First-principles data

[r2SCAN] 3C-SiC (F-43m), substitutional Pt impurity at the C site (PtC), charge-neutral: interatomic separation r(Pt-Si) for the 3 Si atoms closest to Pt = 2.25 Å, harmonic platinum–silicon stretch constant for the 3 closest silicon atoms = 13.5 eV/Å², distance between Pt and its 4th closest Si neighbour = 2.30 Å, k_stretch(Pt–Si) for the 4th nearest Si = 12.1 eV/Å²
[HSE06] Si-I, Pt interstitial (Ptᵢ), charge-neutral (remark: from a small supercell, whose images affect the defect strongly): interatomic separation r(Pt-Si) for the 6 Si atoms closest to Pt = 2.40 Å